DFT results

Q: What does r2SCAN+U give for LuCrO4 in I41/amd?
A: The volumetric mass density is 6.39 g/cm^3 and the energy relative to competing phases is -7 meV/atom.

Task: estimate the r2SCAN result for the (11-20) surface of rhombohedral PbLiF3 in No. 161.
Answer: ionization potential (IP) 7.45 eV

Q: What does a hydrogen-like model (on r2SCAN+rVV10's band mass) give for Li in an interstitial position in trigonal Bi4SiSe7 in No. 164 (remark: a hydrogen-like estimate)?
A: The donor ionisation energy (EC − ED) is 0.00 eV and the depth ΔE of the deepest defect level from the closer of Ec and Ev is 0.00 eV.

Q: What does r2SCAN give for the (01-15) surface of rhombohedral Fe2Mn3 in No. 166?
A: The work function Φ is 4.26 eV.

Q: What does r2SCAN give for a neutral Lu vacancy in LaLuO3 in Pnma?
A: The change in net spin moment caused by a single vacancy is 1 μB.

Task: estimate the r2SCAN result for the (211) surface of V6IrSi in Pm-3.
Answer: surface energy γ 2.95 J/m²

Task: estimate the r2SCAN, against HSE06's band edges result for Al on Ti's site in BaSr3Ti4O12 in I4mm.
Answer: donor ionisation energy (EC − ED) 2.83 eV, depth ΔE of the deepest defect level from the closer of Ec and Ev 0.51 eV, acceptor ionisation energy (EA − EV) 0.51 eV, classical barrier for nonradiative carrier capture 0.94 eV and photon energy at the acceptor emission maximum 1.94 eV

Task: estimate the r2SCAN+rVV10 result for the (101) surface of orthorhombic Ga2Ta4N in No. 55.
Answer: surface energy γ 2.70 J/m²

Task: estimate the r2SCAN result for trigonal V5Rb3O14 in No. 157.
Answer: ΔEf -2.56 eV/atom

Task: estimate the PBEsol result for Ni13In9 in C2/m.
Answer: net magnetization 0.00 Bohr magnetons per atom

Q: What does HSE06+D3 give for YInS3 in P21/m?
A: The ΔEf is -1.48 eV/atom.

Q: What does r2SCANh give for cubic Ga3In2La3O12 in No. 230?
A: The net magnetization is 0.00 Bohr magnetons per atom.

Task: estimate the r2SCAN result for monoclinic GaV8C4 in No. 12.
Answer: incompressibility 216 GPa

Task: estimate the r2SCAN result for tetragonal Nb4TaSb4 in No. 87.
Answer: shear modulus 56 GPa and Young's modulus 143 GPa

Q: What does r2SCAN give for the (111) surface of UAl2Ge in P4/mmm (slab: large)?
A: The r2SCAN-calculated fluorine adsorption energy ΔE_F is -1.957 eV.

Q: What does r2SCAN+U ΔSCF, scaled to measurement give for tetragonal Sr4As2O in No. 139?
A: The est. first 4f-to-5d transition energy of Ce(III) in absorption is 2.09 eV.